Simulation summary

AlCr/a-HfO2 was studied in r²SCAN (remark: a learned potential made the glass), where its metal work function after separation from the dielectric equals 4.189 eV and its ideal work of separation with unrelaxed surfaces equals 2.019 J m⁻².